[r²SCAN+rVV10] CuIrTe4 in P21/c, (010) surface: work function = 4.7 eV
[r2SCAN] Ta10Ni2Rh3 in Pnnm, (001) surface, no spin: work function = 4.0 eV
[r2SCAN] La2RuAl3 intermetallic in P63/mmc, No. 194, (21-30) surface plane: work function = 3.1 eV
[PBEsol] titanium cadmium boride (Ti3Cd2B4) in P-3m1, No. 164, (0001) surface plane: work function = 4.5 eV
[r2SCAN] Ca5Pt3 intermetallic in I4/mcm, No. 140, (101) surface plane: work function = 2.8 eV
[r2SCAN] strontium copper silicide (SrCu2Si) in Cmcm, No. 63, (061) surface plane: work function = 3.3 eV
[r2SCAN] Pt3AuPb4 in P-3m1, (10-11) surface: work function = 4.2 eV
[r2SCAN] W2AlGeSi2 in Aem2, (100) surface: work function = 4.3 eV
[r2SCAN] WPt2 intermetallic in Immm, No. 71, (001) surface plane: work function = 5.5 eV
[r2SCAN] Th3Pt4 in R-3, (41-50) surface: work function = 3.2 eV
[r2SCAN] tetragonal BaNi2As2 in I4/mmm, (102) surface, no spin: work function = 3.8 eV
[r2SCAN] W5Si6 in I4/mmm, (110) surface: work function = 4.5 eV
[r2SCAN] zirconium niobium silicide (Zr4NbSi4) in Pnma, No. 62, (031) surface plane: work function = 4.0 eV
[r2SCAN] Zn2Al intermetallic in P-3m1, No. 164, (01-12) surface plane: work function = 4.1 eV
[r²SCAN+rVV10] PtGe5As2 (103) in P-1, No. 2: work function = 4.8 eV
[r2SCAN] cesium titanium tantalum sulfide (CsTi2TaS6) in P-6c2, No. 188, (0001) surface plane: work function = 1.5 eV
[r2SCAN] PrPtGa2 in Cmcm, (021) surface: work function = 3.4 eV
[r2SCAN] nickel platinum silicide (NiPt3Si) in Pmma, No. 51, (001) surface plane: work function = 5.5 eV
[r2SCAN] L21 Ru2FeSn (210): work function = 4.2 eV
[r2SCAN] sodium magnesium copper silicide (NaMgCuSi) in Pmn21, No. 31, (100) surface plane: work function = 2.9 eV
[r2SCAN] B2 HfRh (211): work function = 3.8 eV
[r2SCAN] calcium actinium ruthenium germanide (CaAcRu2Ge2) in Pmma, No. 51, (001) surface plane: work function = 2.2 eV
[r2SCAN] CrB-type CaSi in Cmcm, (010) surface: work function = 1.9 eV
[r²SCAN+rVV10] TaSeS (001) in C2, No. 5: work function = 5.6 eV